Ti8Sn (space group I4/mmm) by v2-sregTM -> D(E) averaged from about 0.4 eV below to about 0.4 eV above E_F 1.275 states/eV per atom
Ga₂Al₂NP₃(112̄0) (space group P3m1, trigonal), 9.2-Å-thick slab by SCAN+rVV10 (remark: doubtful: it includes the strain energy of another functional's geometry) -> surface energy 0.57 J m-2
CuFeCoGe₂ (space group Pmma, orthorhombic) by DFT (r2SCAN) (remark: doubtful: the cells may be in different spin or electronic states, so their differences needn't come from the stated change) -> Voigt–Reuss–Hill shear modulus 100.6 GPa, VRH-averaged elastic modulus E 255.9 GPa
Nb5Te (space group Cmmm), (010) surface, 20.6 Å film by hybrid DFT (HSE06) -> D(E) averaged from about 0.2 eV below to about 0.2 eV above E_F 0.633 states/eV per atom
Hf₆MnZn₅ (space group Immm, orthorhombic), neutral antisite Hf on the Zn sublattice (HfZn) (next to 8 Hf), 24-atom supercell by hybrid DFT (HSE06) -> D(E) averaged from about 0.4 eV below to about 0.4 eV above E_F 0.446 states/eV per atom, spin polarization P close to the Fermi level -15.56 %, total magnetic moment per cell 4.108 μ_B, largest atomic spin magnetic moment 1.055 μ_B
Nb₁₂PtSn₃ (space group Pmmm, orthorhombic), neutral Nb vacancy (VNb) (site 1 of 5), supercell size: 32 atoms, reference: pure elements by hybrid DFT (HSE06) (remark: doubtful: it includes the strain energy of another functional's geometry) -> energy of formation 2.62 eV
NbAsSe₅ (space group P2₁/m, monoclinic), sheet, layer count 1 by rVV10 -> cleavage energy 0.53 J m-2
Zr2NbIn (space group P4/mmm) by PET-OMAD-S (machine-learned potential) (remark: without LO-TO splitting) -> highest phonon wavenumber at q = 0 (without LO–TO splitting) 193 cm^-1
Te₆As₇P (space group Pm, monoclinic) by HSE06+D3(BJ) (remark: doubtful: it includes the strain energy of another functional's geometry) -> ΔE_mix vs. R3̄m Te₃As₄ and R3̄m Te₃P₄ -1.010 meV per atom
Rh3Ni (space group Pmmm), (110) surface, 4.3 Å film by DFT-PBEsol -> surface energy 2.33 J m-2
Ti₂CrCo (space group P4/mmm, tetragonal) by DFT (r2SCAN) -> lattice parameter along the a axis 2.970 Å, c-axis lattice parameter 6.005 Å, mass density 6.479 g cm⁻³, average nearest-neighbor distance 2.578 Å, closest atom–atom distance 2.575 Å
MgMn₂Rh₃ (space group P4/mmm, tetragonal), neutral antisite Rh on the Mn sublattice (RhMn), 24-atom supercell by DFT (r2SCAN) -> mean radial displacement of the defect's first coordination shell (positive outward) 0.022 Å, largest displacement magnitude among host-lattice atoms 0.040 Å
BaPbSn₂O₆ (space group Pmm2, orthorhombic) by CAM-B3LYP -> computed largest spacing between adjacent energy levels near the Fermi level 5.637 eV, computed gap between the highest occupied and lowest unoccupied levels 5.637 eV
Pt2CoCu4 (space group C2/m) by DFT (r2SCAN) -> D(E) averaged from about 0.4 eV below to about 0.4 eV above E_F 0.452 states/eV per atom, spin polarization P close to the Fermi level -27.17 %, largest atomic spin magnetic moment 2.005 μ_B
Hf₂ZrCoCu₂Al₃ (space group Amm2, orthorhombic) by r2SCAN+rVV10 (remark: doubtful: it includes the strain energy of another functional's geometry) -> E_f -0.49 eV/atom
Mo₃Si₄C₇ (space group R3m, rhombohedral) by DFT (r2SCAN) -> E_f 0.06 eV/atom
Ba2SeTe (space group Pmmn) by SevenNet-l3i5+D3(BJ) (machine-learned potential) -> E_f -1.95 eV/atom
K₄CdBi₂(112̄0) (space group R3̄m, rhombohedral), 12.2-Å-thick slab by N12-SX -> ionization potential (IP) 2.95 eV
CaZr₅N₆(010) (space group C2/m, monoclinic), 4.9-Å-thick slab by r2SCAN+SOC (remark: doubtful: it includes the strain energy of another functional's geometry) -> surface energy 3.41 J m-2
SrIrCoSi₂ (space group I4̄m2, tetragonal), Rh dopant on a Co site (RhCo), on 1 of 5 sublattice sites by MS1 -> D(E) averaged from about 0.4 eV below to about 0.4 eV above E_F 0.306 states/eV per atom
InSbO₃ (space group R3m, rhombohedral) by DFT (LDA) -> effective mass of electrons 0.43 m₀
ZrTe (space group P6̄m2, hexagonal) by DFT-PBEsol -> D(E) averaged from about 0.4 eV below to about 0.4 eV above E_F 0.259 states/eV per atom
LiAgMoO₄(100) (space group I4̄, tetragonal), 5.0-Å-thick slab by hybrid DFT (HSE06) -> ionization potential (IP) 7.92 eV
BaFeN₃ (space group P1̄, triclinic) by DFT-PBEsol -> lattice parameter along the a axis 4.456 Å, b 6.007 Å, c-axis lattice parameter 7.366 Å